amorphous Si-Al-O-N (cation ratio Si:Al = 89:11, N/(N+O) = 0.87) was studied in r2SCAN (remark: a learned potential made the glass), where its static dielectric constant equals 8.86.
Within r2SCAN, amorphous In₀.₃Sn₀.₂₉Al₀.₂₄Ge₀.₁₇Ox (remark: a learned potential made the glass) is found to have a static dielectric constant of 11.7.
amorphous Al63Hf15Zr15Y7 oxynitride with 40% N was studied in r2SCAN (remark: a learned potential made the glass), where its static dielectric constant equals 15.0.
amorphous Si-Al-B-Sr-O-N (cation ratio Si:Al:B:Sr = 58:15:14:13, N/(N+O) = 0.36) was studied in r2SCAN (remark: a learned potential made the glass), where its static dielectric constant equals 7.10.
Within r2SCAN, amorphous Si₀.₅Y₀.₄Ca₀.₁Ox (remark: a learned potential made the glass) is found to have a static dielectric constant of 10.5.
Within r2SCAN, amorphous tin silicon oxide (Si/(Sn+Si) = 0.29) (remark: a learned potential made the glass) is found to have a static dielectric constant of 11.1.
amorphous La52Hf33Nb15 oxide was studied in r2SCAN (remark: a learned potential made the glass), where its static dielectric constant equals 22.1.
amorphous Ge–S (21 at.% Ge and 79 at.% S) was studied in r2SCAN (remark: a learned potential made the glass), where its static dielectric constant equals 5.34.